Simulation summary

When TaMoS₂Se₂ (Pm, #6) is calculated with PBE+D3(BJ), the average spacing between neighboring layers is 6.043 Å.

When SnPt2S2Se4 (C2) is calculated with r2SCAN+D3(BJ), the average spacing between neighboring layers is 5.876 Å.

We ran r2SCAN+D3(BJ) on ZrSn₂S₆ (C2/m, #12) and found that its average spacing between neighboring layers is 5.934 Å.

When ThTe2I2 (C2/m) is calculated with r2SCAN+D3(BJ), the average spacing between neighboring layers is 7.291 Å.